DFT results

DD-PBE0 on HSE06 geometries gives a substitutional Cu impurity at the Hf site in hafnon (hafnium orthosilicate) (charge -2, spin 1/2, about C2v symmetry, nucleus: Cu with 4 O at 2.06 to 2.11 Å, part of the defect and with the most spin) (remark: not checked against measurements) a ⁶³Cu NQCC (eQV_zz/h) of 140 MHz.
DD-PBE0 on HSE06 geometries predicts that a substitutional Sr impurity at the Hf site paired with Cu in an interstitial position in baddeleyite-type hafnia (charge +2, spin 1/2, about C1 symmetry, nucleus: Cu with 4 O at 1.81 to 1.83 Å and 2 Hf at 2.58 to 2.59 Å, part of the defect, 3.7 Å from the atom with the most spin) (remark: not checked against measurements) has a ⁶³Cu NQCC (eQV_zz/h) of 57.3 MHz.
HSE gives a substitutional Mg impurity at the Si site paired with Cu in an interstitial position in alpha-quartz silicon dioxide (charge +2, spin 3/2, about C1 symmetry, nucleus: Cu with 3 O at 1.85 to 1.94 Å, part of the defect, 3.95 Å from the atom with the most spin) (remark: not checked against measurements) a ⁶³Cu NQCC (eQV_zz/h) of 81.8 MHz and an asymmetry of the EFG tensor of 0.33.